crystal, symmetry, system, functional, hydrogen–carbon bond distance in the defect center [Å]
carbon, No. 227, "Al–H defect pair (Al_C–H_i), charge state 0, Cs symmetry", RPBE at r2SCAN's lattice, 1.121
4H-silicon carbide, -, "Ti–H defect pair (Ti_Si–H_i), 4H, q = +1, Cs symmetry", HSE06 at r2SCAN's lattice, 1.084
Si2N2O, Cmc21, "C on N's site next to interstitial H, charge 0, C1 symmetry", PBEsol at r2SCAN's lattice, 1.116